DFT results

MgHgZn2Se4 [I-42m] by PET-OMat-S+D3(BJ) (machine-learned potential) (remark: without LO-TO splitting) -> top zone-centre optical mode 314 cm⁻¹
SnGeS4 [I-4], biaxial ε∥ = +4.5%, (100) plane by DFT-LDA (remark: without LO-TO splitting) -> top zone-centre optical mode 378 cm⁻¹
CrO [P42/mmc] by GGA-PBEsol (remark: not the ground state; without LO-TO splitting) -> top zone-centre optical mode 638 cm⁻¹
Ti2FeH2 [I4/mmm] by PET-OMat-S (machine-learned potential) (remark: without LO-TO splitting) -> top zone-centre optical mode 1292 cm⁻¹
MgCo [P4/mmm] by PET-OMat-S (machine-learned potential) (remark: without LO-TO splitting) -> top zone-centre optical mode 298 cm⁻¹
Sr2CoAuP2 [P-6m2] by PET-OMat-S (machine-learned potential) (remark: without LO-TO splitting) -> top zone-centre optical mode 303 cm⁻¹
wurtzite-kesterite Ag2ZnSiS4, biaxial ε∥ = +3%, (010) plane by GGA-PBEsol (remark: without LO-TO splitting) -> top zone-centre optical mode 496 cm⁻¹
TiSi2-type TiGe2, -1.5% strain along [001], no Poisson relaxation by DFT-LDA (remark: without LO-TO splitting) -> top zone-centre optical mode 344 cm⁻¹
ScCd3AlO6 [R3m], under 4 GPa by r²SCAN (remark: without LO-TO splitting) -> top zone-centre optical mode 736 cm⁻¹
C [Fd-3m], +3% shear strain between [110] and [001] by GGA-PBEsol (remark: without LO-TO splitting) -> top zone-centre optical mode 1345 cm⁻¹ [measured: unstrained C (diamond, Fd-3m): highest zone-centre phonon 1332 cm⁻¹ (single crystal, Raman)]
InGa4As2Sb3 [R3m], uniaxial [0001] strain of -1.5% by r²SCAN (remark: without LO-TO splitting) -> top zone-centre optical mode 259 cm⁻¹
CsKPdGe2 [P-6m2], +2% biaxial strain in the (10-10) plane by PET-OMAD-S (machine-learned potential) (remark: without LO-TO splitting) -> top zone-centre optical mode 342 cm⁻¹
Ba3Lu2O7 [I4/mmm], under 6 GPa by GGA-PBEsol (remark: without LO-TO splitting) -> top zone-centre optical mode 595 cm⁻¹
Pt2AgAu5 [I4/mmm], -3% strain along [110], no Poisson relaxation by r²SCAN (remark: without LO-TO splitting) -> top zone-centre optical mode 183 cm⁻¹
Ba2RuZnO6 [Fm-3m], uniaxial [111] strain of +1% by GGA-PBEsol (remark: not the ground state; without LO-TO splitting) -> top zone-centre optical mode 712 cm⁻¹
Sn2ZnO2Cl2 [C2/m] by rVV10 (remark: without LO-TO splitting) -> top zone-centre optical mode 476 cm⁻¹